First-principles data

* P42/mnm TaO2(100) on R-3m MgCN2(01-12), fit 2: r2SCAN+rVV10 with HSE06 band edges (remark: this method failed a lab check: a barrier's change between two metals on one substrate) electron barrier 3.09 eV, hole barrier 1.94 eV
* ZrSe$_{3}$ monolayer supported on graphite: r2SCAN+rVV10 with HSE06 band edges (remark: this method failed a lab check: a barrier's change between two contacts, against spectra) electron barrier 0.381 eV, hole barrier 0.843 eV
* antifluorite Mg$_{2}$Si (111) covered by cubic CoSi$_{2}$ (111): r2SCAN+rVV10 (remark: this method failed a lab check: work of separation) work of separation 1.22 J/m²
* cubic CsBr (100) covered by δ-NbN (100): r2SCAN+rVV10 (remark: this method failed a lab check: work of separation) work of separation 0.406 J/m²
* hexagonal Re (0001) on a rhombohedral Ga$_{2}$O$_{3}$ (01$\bar{1}$2) substrate, coincidence cell 2: r2SCAN+rVV10 with HSE06 band edges (remark: this method failed a lab check: a barrier's change between two metals on one substrate) electron barrier 0.773 eV, hole barrier 3.86 eV
* bcc Ta (111) covered by trigonal TiSe$_{2}$ (0001): r2SCAN+rVV10 work of separation 2.20 J/m², shortest distance across 2.50 Å, contact potential 1.54 eV
* Pmmn Cu3Ge(001) on P-3m1 Pr2O2S(01-11): r2SCAN+rVV10 (remark: this method failed a lab check: work of separation) work of separation 0.868 J/m²
* Y$_{6}$CN$_{2}$ [No. 12]: r²SCAN density 4.84 g/cm³, energy above competing phases 38 meV/atom, cohesive energy 5.63 eV/atom, states at Fermi level 0.48 per eV per atom
* tetragonal InGaSb$_{2}$ (100) [zincblende (110)] covered by hexagonal La (0001): r2SCAN+rVV10 shortest distance across 2.91 Å, interface dipole -0.904 eV
* cubic Sr$_{3}$SnO (100) on a chalcopyrite MgGeAs$_{2}$ (001) substrate, coincidence cell 2: r2SCAN+rVV10 with HSE06 band edges (remark: this method failed a lab check: a barrier's change between two metals on one substrate) electron barrier 0.984 eV, hole barrier 0.529 eV
* film of Cu (001) on TaN-terminated Ta$_{2}$N (10$\bar{1}$1): r2SCAN+rVV10 work of separation 2.63 J/m², work of adhesion (at most twice the metal's surface energy) 2.63 J/m², contact angle 72.5 degrees, spacing 1.87 Å
* In2Se3-tet/HfSe$_{2}$ heterobilayer: HSE06 with r2SCAN's spin-orbit shift calculated lower sheet's gap 1.13 eV, calculated upper sheet's gap 1.50 eV
* rock-salt MgO (100) covered by tetragonal Ba$_{2}$ZnN$_{2}$ (001), coincidence cell 2: r2SCAN+rVV10 work of separation 0.558 J/m², shortest distance across 2.18 Å, interface dipole -1.57 eV
* Fm-3m Cu(100) on Fm-3m PrN(100): r2SCAN+rVV10 shortest distance across 2.03 Å, interface dipole 1.86 eV
* SrSiO3(11-1)/Cu2ZnGeS4(110) heterojunction: r2SCAN+rVV10 with HSE06 band edges valence offset (film less substrate) -3.11 eV, conduction offset (film less substrate) 1.69 eV
* tetragonal PbTiO$_{3}$ (100) grown on cubic BaSnO$_{3}$ (110): r2SCAN+rVV10 with HSE06 band edges valence offset (film less substrate) 0.863 eV, conduction offset (film less substrate) 1.14 eV
* rhombohedral NaScO$_{2}$ (0001) covered by delafossite PtCoO$_{2}$ (01$\bar{1}$2): r2SCAN+rVV10 shortest distance across 2.36 Å, interface dipole 2.95 eV
* cubic MgAg (110) covered by bcc Ta (110): r2SCAN+rVV10 work of separation 3.31 J/m², shortest distance across 2.87 Å, contact potential 0.786 eV
* cubic PtSn$_{2}$ (111) on a rhombohedral Ca$_{2}$AsI (0001) substrate: r2SCAN+rVV10 with HSE06 band edges (remark: this method failed a lab check: a barrier's change between two metals on one substrate) electron barrier 1.18 eV, hole barrier 0.926 eV
* P-3m1 HfSe2(0001) on R-3m YOF(0001): r2SCAN+rVV10 with HSE06 band edges valence offset (film less substrate) 1.17 eV, conduction offset (film less substrate) -4.49 eV
* cubic CdSe (110) covered by trigonal Ag$_{2}$F (01$\bar{1}$1): r2SCAN+rVV10 shortest distance across 2.23 Å, interface dipole 0.129 eV
* orthorhombic K$_{2}$PtS$_{2}$ (001) grown on rhombohedral BaSiF$_{6}$ (10$\bar{1}$0): r2SCAN+rVV10 with HSE06 band edges valence offset (film less substrate) 6.21 eV, conduction offset (film less substrate) -1.70 eV
* tetragonal BaTiO$_{3}$ (210) covered by rhombohedral KPrS$_{2}$ (10$\bar{1}$4): r2SCAN+rVV10 work of separation 1.20 J/m², shortest distance across 2.43 Å, interface dipole -0.110 eV
* tetragonal TlAlF$_{4}$ (001) covered by trigonal Ta$_{2}$C (0001): r2SCAN+rVV10 shortest distance across 2.79 Å, interface dipole 1.21 eV